First-principles data

According to PBEsol on HSE06 geometries, the magnesium–tantalum complex (Mg_Hf–Ta_Hf) in ferroelectric orthorhombic HfO₂ (charge 0, spin 1/2, about C1 symmetry, nucleus: O with 3 Hf at 2.05 to 2.15 Å, 2.76 Å from the atom with the most spin) (remark: this charge is never the stable one; the electron may be partly the host's own) has an isotropic ¹⁷O hyperfine coupling a of -3.81 MHz, an axial ¹⁷O hyperfine coupling b (A∥ = a + 2b) of -4.84 MHz, a quadrupole coupling eQVzz/h of ¹⁷O of 2.03 MHz and a net spin on the atom (in its Voronoi cell) of 0.029 electrons.
According to r²SCAN on HSE06 geometries, the gallium–gallium complex (Ga_Sn–Ga_Sn) in rutile SnO₂ (space group P4₂/mnm) (charge -1, spin 1/2, about Cs symmetry, nucleus: O with 2 Ga at 2.17 Å and 1 Sn at 2.18 Å, with the most spin) (remark: in a test radical the isotropic part was over 25% off the all-electron value) has an isotropic ¹⁷O hyperfine coupling a of -99.0 MHz and an axial ¹⁷O hyperfine coupling b (A∥ = a + 2b) of -122 MHz.
At the HSE06 level, the calcium–germanium complex (Ca_Y–Ge_Y) in cubic Y₂O₃ (space group Ia-3) (charge +1, spin 1/2, on the Y site with 6 O at a mean 2.28 Å and the Y site with 6 O at a mean 2.28 Å, about C1 symmetry, nucleus: O with 4 Y at 2.20 to 2.36 Å, 2.75 Å from the atom with the most spin) shows an isotropic ¹⁷O hyperfine coupling a of -13.3 MHz, an axial ¹⁷O hyperfine coupling b (A∥ = a + 2b) of -10.7 MHz, a quadrupole coupling eQVzz/h of ¹⁷O of 0.93 MHz, a field-gradient asymmetry η of 0.62, a net spin on the atom (in its Voronoi cell) of 0.060 electrons and a net s spin on the atom (in its PAW sphere) of 0.002 electrons.
At the r²SCAN on HSE06 geometries level, substitutional sodium on the aluminum site in corundum (Al₂O₃) (charge -1, spin 1/2, about C1 symmetry, nucleus: O with 3 Al at 1.87 to 1.96 Å and 1 Na at 2.10 Å, with the most spin) (remark: in a test radical the isotropic part was over 25% off the all-electron value) shows an isotropic ¹⁷O hyperfine coupling a of -79.8 MHz and an axial ¹⁷O hyperfine coupling b (A∥ = a + 2b) of -93.3 MHz.
According to HSE06, substitutional manganese on the hafnium site in ordered Hf₀.₅Zr₀.₅O₂ (space group Pc) (polar orthorhombic phase, Hf and Zr in alternate (001) planes, charge +1, spin 2, about C1 symmetry, nucleus: O with 1 Mn at 1.97 Å, 1 Zr at 2.41 Å and 1 Hf at 2.51 Å, 1.97 Å from the atom with the most spin) (remark: a state with opposed spins is lower; the ground state is unsure) has an isotropic ¹⁷O hyperfine coupling a of -12.4 MHz, an axial ¹⁷O hyperfine coupling b (A∥ = a + 2b) of -30.3 MHz, a quadrupole coupling eQVzz/h of ¹⁷O of -12.2 MHz, a field-gradient asymmetry η of 0.54, a net spin on the atom (in its Voronoi cell) of 0.808 electrons and a net s spin on the atom (in its PAW sphere) of 0.012 electrons.
At the HSE06 level, the phosphorus–vacancy complex (P_Si–V_O) in zircon-type ZrSiO₄ (charge 0, spin 1/2, about Cs symmetry, nucleus: O with 1 Si at 1.63 Å and 2 Zr at 2.16 to 2.19 Å, 2.16 Å from the atom with the most spin) shows an isotropic ¹⁷O hyperfine coupling a of 7.96 MHz, an axial ¹⁷O hyperfine coupling b (A∥ = a + 2b) of -1.54 MHz, a quadrupole coupling eQVzz/h of ¹⁷O of -2.98 MHz, a field-gradient asymmetry η of 0.89, a net spin on the atom (in its Voronoi cell) of 0.060 electrons and a net s spin on the atom (in its PAW sphere) of -0.001 electrons.
According to r²SCAN on HSE06 geometries, the chlorine–yttrium complex (Cl_O–Y_Zr) in monoclinic ZrO₂ (space group P2₁/c) (charge -1, spin 1/2, on the O site with 3 Zr at a mean 2.09 Å, about C1 symmetry, nucleus: O with 4 Zr at 2.15 to 2.29 Å, 3.76 Å from the atom with the most spin) (remark: in a test radical the isotropic part was over 25% off the all-electron value) has an isotropic ¹⁷O hyperfine coupling a of -2.57 MHz and an axial ¹⁷O hyperfine coupling b (A∥ = a + 2b) of -2.44 MHz.
At the r²SCAN on HSE06 geometries level, substitutional molybdenum on the germanium site in rutile GeO₂ (space group P4₂/mnm) (charge 0, spin 1, about D2h symmetry, nucleus: O with 2 Ge at 1.87 Å and 1 Mo at 1.97 Å, 1.97 Å from the atom with the most spin, mean of 2 alike) (remark: in a test radical the isotropic part was over 25% off the all-electron value) shows an isotropic ¹⁷O hyperfine coupling a of 2.83 MHz and an axial ¹⁷O hyperfine coupling b (A∥ = a + 2b) of 1.61 MHz.
According to r²SCAN on HSE06 geometries, substitutional osmium on the indium site in cubic In₂O₃ (charge +3, spin 1, on the In site with 6 O at a mean 2.19 Å, about C2 symmetry, nucleus: O with 1 Os at 2.08 Å and 3 In at 2.16 to 2.30 Å, 2.08 Å from the atom with the most spin, mean of 2 alike) (remark: in a test radical the isotropic part was over 25% off the all-electron value) has an isotropic ¹⁷O hyperfine coupling a of -0.26 MHz and an axial ¹⁷O hyperfine coupling b (A∥ = a + 2b) of -2.42 MHz.
At the HSE06 level, the nitrogen–nitrogen complex (N_O–N_O) in hexagonal La₂O₃ (charge +3, spin 1/2, on the O site with 4 La at a mean 2.39 Å and the O site with 4 La at a mean 2.39 Å, about Ci symmetry, nucleus: O with 6 La at 2.35 to 2.87 Å, 4.58 Å from the atom with the most spin, mean of 2 alike) shows an isotropic ¹⁷O hyperfine coupling a of -0.84 MHz, an axial ¹⁷O hyperfine coupling b (A∥ = a + 2b) of -0.75 MHz, a quadrupole coupling eQVzz/h of ¹⁷O of 1.28 MHz, a field-gradient asymmetry η of 0.89, a net spin on the atom (in its Voronoi cell) of 0.003 electrons and a net p spin on the atom (in its PAW sphere) of 0.003 electrons.
According to DD-PBE0 on HSE06 geometries, substitutional manganese on the magnesium site in MgO (charge +1, spin 2, about D4h symmetry, nucleus: O with 1 Mn at 1.98 Å and 5 Mg at 2.12 to 2.26 Å, 1.98 Å from the atom with the most spin, mean of 4 alike) has an isotropic ¹⁷O hyperfine coupling a of -1.29 MHz, an axial ¹⁷O hyperfine coupling b (A∥ = a + 2b) of 1.50 MHz, a quadrupole coupling eQVzz/h of ¹⁷O of -2.94 MHz and a net spin on the atom (in its Voronoi cell) of 0.010 electrons.
At the PBEsol on HSE06 geometries level, substitutional vanadium on the titanium site in anatase TiO₂ (charge 0, spin 1/2, about Cs symmetry, nucleus: O with 2 Ti at 1.91 to 1.97 Å and 1 V at 1.95 Å, 1.95 Å from the atom with the most spin, mean of 2 alike) shows an isotropic ¹⁷O hyperfine coupling a of 3.52 MHz, an axial ¹⁷O hyperfine coupling b (A∥ = a + 2b) of -2.73 MHz, a quadrupole coupling eQVzz/h of ¹⁷O of -1.65 MHz and a net spin on the atom (in its Voronoi cell) of 0.014 electrons.